Computed values

Q: What does r²SCAN give for a Ga atom (bonded to 4 O at 1.81 to 1.87 Å) in amorphous In-Ga-Zn-O (In:Ga:Zn = 2:3:1) (defect-free quenched configuration #2) (remark: such values missed their lab check; a learned potential made the glass)?
A: The ⁷¹Ga C_Q is 13.3 MHz and the ηQ is 0.47.

Q: What does r²SCAN give for a Ga atom (bonded to 4 O; 3.50 Å from the defect) at an O vacancy holding one H (charge -1; as H on metal; the missing O was bonded to 1 Ga and 2 Zn; nearest metals Zn at 1.8 Å, Zn at 2.5 Å, Ga at 2.7 Å, Zn at 3.4 Å and Ga at 3.8 Å) in InGaZnO4 in a low-density amorphous state at 5.53 g/cm³ (remark: such values missed their lab check; a learned potential made the glass; metals trap two of the electrons, and in HSE06 such forms are almost never as stable as charge +1)?
A: The ⁷¹Ga C_Q is -12.5 MHz and the ηQ is 0.35.

Q: What does r²SCAN give for a Ga atom (bonded to 4 O at 1.82 to 1.86 Å) in amorphous In-Ga-Zn-O (In:Ga:Zn = 1:1:2) (defect-free quenched configuration #5) (remark: such values missed their lab check; a learned potential made the glass)?
A: The ⁷¹Ga C_Q is 10.3 MHz and the ηQ is 0.82.

Q: What does r2SCAN with semicore states give for a Ga atom (bonded to 5 O at 1.87 to 2.06 Å) in a-Ga2O3 (defect-free quenched configuration #1) (remark: such values missed their lab check; a learned potential made the glass)?
A: The ⁷¹Ga C_Q is -12.2 MHz.

Task: estimate the r²SCAN result for a Ga atom (bonded to 4 O; 3.94 Å from the defect) at interstitial H (charge -1; as a hydroxyl; nearest metals Ga at 2.5 Å, Ga at 2.5 Å, Zn at 2.6 Å, Zn at 2.7 Å and Ga at 3.1 Å) in amorphous Ga-Zn mixed oxide with a molar Ga-to-Zn ratio of 2:1 (remark: such values missed their lab check; a learned potential made the glass; metals trap two of the electrons, and in HSE06 such forms are almost never as stable as charge +1; includes a lasting rearrangement of the glass; the sign means little, as η is near 1).
Answer: ⁷¹Ga C_Q 20.7 MHz and ηQ 0.93

Q: What does r²SCAN give for a Ga atom (bonded to 4 O; 3.67 Å from the defect) at interstitial H (charge +1; as a hydroxyl; nearest metals Zn at 2.4 Å, Ga at 2.4 Å, In at 2.7 Å, Zn at 3.1 Å and In at 3.1 Å) in amorphous In-Ga-Zn-O (In:Ga:Zn = 1:3:2) (remark: such values missed their lab check; a learned potential made the glass)?
A: The ⁷¹Ga C_Q is 9.8 MHz and the ηQ is 0.20.

Q: What does r²SCAN give for a Ga atom (bonded to 4 O at 1.81 to 1.94 Å) in amorphous Ga-Zn mixed oxide with a molar Ga-to-Zn ratio of 5:1 (defect-free quenched configuration #1) (remark: such values missed their lab check; a learned potential made the glass)?
A: The ⁷¹Ga C_Q is -20.0 MHz and the ηQ is 0.80.

Q: What does HSE06 on r2SCAN geometries give for a Ga atom (bonded to 4 O; to 5 O without the defect; 2.82 Å from the defect) at interstitial H (charge -1; as H on metal; nearest metals Ga at 1.5 Å, Ga at 2.2 Å, Ga at 2.8 Å, Ga at 3.1 Å and Ga at 3.7 Å) in amorphous In-Ga mixed oxide with a molar In-to-Ga ratio of 1:2 (remark: such values missed their lab check; a learned potential made the glass; usually not the lowest form at this charge; includes a lasting rearrangement of the glass; the sign means little, as η is near 1)?
A: The ⁷¹Ga C_Q is 27.8 MHz.

Task: estimate the r²SCAN result for a Ga atom (bonded to 4 O at 1.83 to 1.89 Å) (the 3rd highest in coupling of 3 such) in amorphous In-Ga-Zn-O (In:Ga:Zn = 1:4:1) (defect-free quenched configuration #2) (remark: such values missed their lab check; a learned potential made the glass).
Answer: ⁷¹Ga C_Q -5.3 MHz and ηQ 0.47

Task: estimate the HSE06 on r2SCAN geometries result for a Ga atom (bonded to 4 O; 3.24 Å from the defect) at an O vacancy (charge +2; the missing O was bonded to 2 In and 2 Zn; nearest metals Zn at 2.3 Å, In at 2.4 Å, Zn at 2.5 Å, In at 2.6 Å and Zn at 3.0 Å) in amorphous In-Ga-Zn-O (In:Ga:Zn = 5:1:6) (remark: such values missed their lab check; a learned potential made the glass).
Answer: ⁷¹Ga C_Q 22.1 MHz

Q: What does LAK on r2SCAN geometries give for a Ga atom (bonded to 4 O; 3.35 Å from the defect) at an O vacancy holding one H (charge +1; as H on metal; the missing O was bonded to 4 Zn; nearest metals Zn at 1.9 Å, Zn at 2.1 Å, Zn at 2.4 Å, Zn at 2.8 Å and Zn at 2.9 Å) in amorphous In-Ga-Zn-O (In:Ga:Zn = 1:1:4) (remark: such values missed their lab check; a learned potential made the glass)?
A: The ⁷¹Ga C_Q is 15.0 MHz.

Task: estimate the r²SCAN result for a Ga atom (bonded to 4 O at 1.84 to 1.85 Å) in amorphous In-Ga mixed oxide with a molar In-to-Ga ratio of 1:1 (defect-free quenched configuration #3) (remark: such values missed their lab check; a learned potential made the glass).
Answer: ⁷¹Ga C_Q -12.2 MHz and ηQ 0.47